At the DFT-PBEsol level, the band of the O-H stretch of hydrogen-bonded OH bonded to Si (one mode per cell) at the reacting site after the step O-HfCl3* + O → O-HfOCl2* + Cl (earlier: HfCl4 binds at O-H and loses Cl as HCl) on α-cristobalite SiO2(101) with 4.9 single silanols per nm² (1.6 nm² cell) (remark: not checked against measurements; the product may have lower forms) shows an I_IR per cell (E ⊥ surface) of 250 km/mol.